compound; theory; remark; ΔH_298K for the reaction [eV]
reaction MoH2(EtCp)2(g) + 14 HCOOH(g) → Mo(s) + 28 CO(g) + 24 H2(g); ωB97M-V with measured sublimation enthalpies; this method missed its lab check; 22.44